Simulation summary

crystal  system  theory  remark  result
wurtzite-structure Al0.67Sc0.33N with 8.33% of its cation sites occupied by Y  (0001) film, -1% epitaxial strain, one Al28Sc16Y4N48 SQS supercell, single-domain state  r2SCAN+rVV10  this method missed its lab check  effective piezoelectric coefficient d33,f of a clamped film along the film normal 10.55 pm/V
wurtzite GaN with Mg on 8.33% of the cation sites and Hf on 8.33% of the cation sites  (0001) film at 0% biaxial strain, one quasi-random Ga40Mg4Hf4N48 cell, single domain  r2SCAN+rVV10  this method missed its lab check  effective piezoelectric coefficient d33,f of a clamped film along the film normal 3.86 pm/V
wurtzite GaN with In on 33.3% of the cation sites  (0001) film at +2% biaxial strain, one quasi-random Ga32In16N48 cell, single domain  DFT-r2SCAN  the same calculation in r2SCAN+rVV10 missed its lab check  effective piezoelectric coefficient d33,f of a clamped film along the film normal 4.18 pm/V
wurtzite-structure AlN  coherently strained (0001) film, 0% biaxial, one polarization domain  DFT-r2SCAN  not checked against measurements  effective piezoelectric coefficient d33,f of a clamped film along the film normal 3.82 pm/V
wurtzite AlN co-doped with Zn (8.33% of cation sites) and Hf (8.33% of cation sites)  (0001) film, +1% epitaxial strain, one Al40Zn4Hf4N48 SQS supercell, single-domain state  DFT (LDA)  the same calculation in r2SCAN+rVV10 missed its lab check  effective piezoelectric coefficient d33,f of a clamped film along the film normal 7.67 pm/V
wurtzite-structure AlN with 16.7% of its cation sites occupied by Sc  (0001) film, +3% epitaxial strain, one Al40Sc8N48 SQS supercell, single-domain state  DFT (LDA)  not checked against measurements  effective piezoelectric coefficient d33,f of a clamped film along the film normal 17.72 pm/V
polar Pca2₁ phase of Hf0.5Zr0.5O2 with 12.5 cat.% Sc and compensating vacancies on 3.12% of O sites  biaxially strained (-2%) (111) film, one Hf14Zr14Sc4O62 special quasi-random supercell, monodomain state, direction 1 the long axis and direction 3 the polar axis, with P measured from fluorite  DFT-PBEsol  not checked against measurements; the polar phase is strongly distorted; functionals disagree widely  effective piezoelectric coefficient d33,f of a clamped film along the film normal -2.62 pm/V
wurtzite Al0.67Sc0.33N with La on 16.7% of the cation sites  (0001) film at -3% biaxial strain, one quasi-random Al24Sc16La8N48 cell, single domain  DFT-PBEsol  the same calculation in r2SCAN+rVV10 missed its lab check  effective piezoelectric coefficient d33,f of a clamped film along the film normal 8.20 pm/V
wurtzite GaN with Y on 8.33% of the cation sites  (0001) film at -3% biaxial strain, one quasi-random Ga44Y4N48 cell, single domain  DFT (LDA)  the same calculation in r2SCAN+rVV10 missed its lab check  effective piezoelectric coefficient d33,f of a clamped film along the film normal 1.56 pm/V
polar orthorhombic (Pca21) ZrO2 with V on 12.5% of the cation sites and compensating vacancies on 3.12% of the cation sites  stress-free, one quasi-random Zr27V4O64 cell, single domain, axis 1 the long one and 3 along the polarization as counted from fluorite  DFT-PBEsol  not checked against measurements  effective d33,f of a film clamped by its substrate, along c -4.63 pm/V
polar Pca2₁ phase of HfO2 with 3.12 cat.% Ca and compensating vacancies on 1.56% of O sites  biaxially strained (0%) (111) film, one Hf31CaO63 special quasi-random supercell, monodomain state, direction 1 the long axis and direction 3 the polar axis, with P measured from fluorite  DFT (LDA)  not checked against measurements  effective piezoelectric coefficient d33,f of a clamped film along the film normal -1.47 pm/V
Sn-alloyed polar Pca2₁ Hf0.5Zr0.5O2 with Sn on 18.8% of cation sites  zero stress, single Hf13Zr13Sn6O64 SQS, single domain, axis 1 ∥ long axis, axis 3 ∥ P (fluorite reference)  DFT (LDA)  not checked against measurements  effective d33,f of a film clamped by its substrate, along c -6.43 pm/V
polar Pca2₁ phase of Hf0.5Zr0.5O2 with 6.25 cat.% Sr and compensating vacancies on 3.12% of O sites  biaxially strained (+2%) (111) film, one Hf15Zr15Sr2O62 special quasi-random supercell, monodomain state, direction 1 the long axis and direction 3 the polar axis, with P measured from fluorite  DFT (LDA)  not checked against measurements  effective piezoelectric coefficient d33,f of a clamped film along the film normal 8.23 pm/V
Ce-alloyed polar Pca2₁ Hf0.5Zr0.5O2 with Ce on 6.25% of cation sites  biaxially strained (-1%) (001) film, one Hf15Zr15Ce2O64 special quasi-random supercell, monodomain state, direction 1 the long axis and direction 3 the polar axis, with P measured from fluorite  DFT (LDA)  not checked against measurements  effective piezoelectric coefficient d33,f of a clamped film along the film normal -3.62 pm/V
wurtzite Al0.75Sc0.25N with La on 16.7% of the cation sites  (0001) film at -2% biaxial strain, one quasi-random Al28Sc12La8N48 cell, single domain  DFT-PBEsol  the same calculation in r2SCAN+rVV10 missed its lab check  effective piezoelectric coefficient d33,f of a clamped film along the film normal 6.73 pm/V
polar Pca2₁ phase of Hf0.5Zr0.5O2 with 3.12 cat.% Ba and compensating vacancies on 1.56% of O sites  biaxially strained (-2%) (111) film, one Zr16Hf15BaO63 special quasi-random supercell, monodomain state, direction 1 the long axis and direction 3 the polar axis, with P measured from fluorite  DFT-PBEsol  not checked against measurements  effective piezoelectric coefficient d33,f of a clamped film along the film normal -3.93 pm/V
wurtzite AlN co-doped with Zn (8.33% of cation sites) and Zr (8.33% of cation sites)  (0001) film, -1% epitaxial strain, one Al40Zn4Zr4N48 SQS supercell, single-domain state  DFT-PBEsol  the same calculation in r2SCAN+rVV10 missed its lab check  effective piezoelectric coefficient d33,f of a clamped film along the film normal 5.15 pm/V
Pca21-phase HfO2 doped with 12.5% Al and 6.25% Ce (cation-site basis) and containing 3.12% compensating O vacancies (O-site basis)  zero stress, single Hf26Al4Ce2O62 SQS, single domain, axis 1 ∥ long axis, axis 3 ∥ P (fluorite reference)  r2SCAN+rVV10  not checked against measurements  effective d33,f of a film clamped by its substrate, along c -7.31 pm/V
polar orthorhombic (Pca21) Hf0.5Zr0.5O2 with Al on 6.25% of the cation sites and compensating vacancies on 1.56% of the O sites  (001) film at 0% biaxial strain, one quasi-random Hf15Zr15Al2O63 cell, single domain, axis 1 the long one and 3 along the polarization as counted from fluorite  r2SCAN+rVV10  not checked against measurements  effective piezoelectric coefficient d33,f of a clamped film along the film normal -3.72 pm/V
wurtzite Al0.75Sc0.25N with Ga on 8.33% of the cation sites  (0001) film at -3% biaxial strain, one quasi-random Al32Sc12Ga4N48 cell, single domain  r2SCAN+rVV10  this method missed its lab check  effective piezoelectric coefficient d33,f of a clamped film along the film normal 3.84 pm/V
polar orthorhombic (Pca21) Hf0.5Zr0.5O2 with Y on 6.25% of the cation sites and compensating vacancies on 1.56% of the O sites  (111) film at +2% biaxial strain, one quasi-random Hf15Zr15Y2O63 cell, single domain, axis 1 the long one and 3 along the polarization as counted from fluorite  DFT-r2SCAN  not checked against measurements  effective piezoelectric coefficient d33,f of a clamped film along the film normal 0.11 pm/V
Ge-alloyed polar Pca2₁ ZrO2 with Ge on 6.25% of cation sites  biaxially strained (+2%) (001) film, one Zr30Ge2O64 special quasi-random supercell, monodomain state, direction 1 the long axis and direction 3 the polar axis, with P measured from fluorite  DFT-PBEsol  not checked against measurements  effective piezoelectric coefficient d33,f of a clamped film along the film normal -7.00 pm/V
polar Pca2₁ phase of Hf0.5Zr0.5O2 with 6.25 cat.% Sc and compensating vacancies on 1.56% of O sites  biaxially strained (-1%) (001) film, one Hf15Zr15Sc2O63 special quasi-random supercell, monodomain state, direction 1 the long axis and direction 3 the polar axis, with P measured from fluorite  DFT (LDA)  not checked against measurements  effective piezoelectric coefficient d33,f of a clamped film along the film normal -2.82 pm/V
polar Pca2₁ phase of ZrO2 with 12.5 cat.% Y and compensating vacancies on 3.12% of O sites  biaxially strained (+2%) (111) film, one Zr28Y4O62 special quasi-random supercell, monodomain state, direction 1 the long axis and direction 3 the polar axis, with P measured from fluorite  DFT-r2SCAN  not checked against measurements; the polar phase is strongly distorted; a more distorted form of the stress-free polar phase is lower; functionals disagree widely  effective piezoelectric coefficient d33,f of a clamped film along the film normal 7.46 pm/V